First-principles data

According to HSE06 ΔSCF on r2SCAN+rVV10 geometries, a Cl atom (bonded to Al; one of 2 alike) of intact adsorbed AlMeCl2 on Si(100)-(2×1) with every dimer capped by one OH and one H, the OH groups aligned on one side of the row (coverage 0.85 per nm²) (remark: not checked against measurements; the surface is metastable, as it has a lower form) has a core-level Cl 2p3/2 binding-energy shift (relative to Cl bonded to Al in gaseous AlMeCl2) of -2.62 eV.
At the HSE06-D3(BJ)//r2SCAN+rVV10 level, the etch step (*Ge)GeI3 + I(g) → *Ge• + GeI4(g) (I• breaking the last Ge-Ge back bond) on Ge(111), with one H on each top Ge atom (1.25 nm² cell) (remark: not checked against measurements; its electronic state is in doubt; other bonds change too; without the halogen atom's spin-orbit coupling) shows a ΔE (separated reactants → separated products) of 0.61 eV and an E(adsorbed products) − E(separated reactants) of -0.16 eV.
According to PBEsol on HSE06 geometries, Zn on Ga's site next to a vacancy of As in zinc-blende GaAs (F-43m) (charge -1, spin 1/2, about Cs symmetry, nucleus: As with 4 Ga at 2.45 to 2.49 Å, 2.49 Å from the atom with the most spin) (remark: this charge is never the stable one) has a CQ(⁷⁵As) of 25.4 MHz and a Voronoi spin population of the atom of 0.051 electrons.
According to HSE06, Nb_Zr–Sc_Zr in monoclinic ZrO2 (P21/c) (charge -1, spin 1/2, about C1 symmetry, nucleus: Sc with 7 O at 2.07 to 2.32 Å, part of the defect, 3.87 Å from the atom with the most spin) (remark: not checked against measurements) has an eQV_zz/h at the ⁴⁵Sc nucleus of -8.90 MHz and an asymmetry parameter η of 0.79.
At the PBEsol + defect scattering theory level, C_i–v_Al in Cu2Al3 (P-3m1) (vacancy on the 1a Al site) (remark: not checked against measurements; only metastable, as the same atoms are lower as a pair) shows an orientationally averaged specific residual resistivity (dilute limit) of 34.6 μΩ cm per at.%.
According to rev-vdW-DF2, the reaction SiH4* → SiH3* + H* on Ir(211) precovered with 1.6 hfac per nm² (1.82 nm² cell, hfac: hexafluoroacetylacetonate) (remark: this method missed its lab check on clean surfaces' barriers; the saddle is mainly another motion than the bond's breaking; a reactant or product has no intact minimum) has an ETS relative to the gas-phase reactant of -0.07 eV.
At the RPBE//rev-vdW-DF2 level, the reaction ScCp2Cl(g) + 1/2 Si2H6(g) → ScSi(s) + 2 CpH(g) + HCl(g) (remark: this method missed its lab check, putting depositions too far uphill) shows a reaction energy (electronic) of 2.17 eV, a reaction Gibbs energy at 200 °C with all gaseous species at partial pressures of 1 bar of 1.26 eV, a reaction Gibbs energy at 300 °C with all gaseous species at partial pressures of 1 bar of 1.07 eV and a reaction Gibbs energy at 400 °C with all gaseous species at partial pressures of 1 bar of 0.88 eV.
At the r2SCAN on r2SCAN+rVV10 geometries level, the adsorbed product of the step Si-H* + AlMe2(OiPr) → Si-AlMe(OiPr)* + CH4 on H/Si0.5Ge0.5(100)-(2×1) with two H per dimer, one on each atom (coverage 0.82 per nm²) (remark: one random arrangement of the alloy; the product may have lower forms) shows a change in vacuum level on adsorption (after minus before) of -0.04 eV.